Calculated properties

With B3LYP-D4/C-PCM, we obtain for the first intermediate in the aqueous cleavage of the Ta-N bond of TaO(OH)2-NHTaO(OH)2 (a cluster model of the oxidised surface of a nitride of Ta) by H3PO4 (3 further explicit waters, etchant at 1 mol/L, a path on which the metal first binds the new group; at this point: with the bond whole and a new group other than water on the metal) a Ta–N distance to the leaving group of 2.218 angstrom.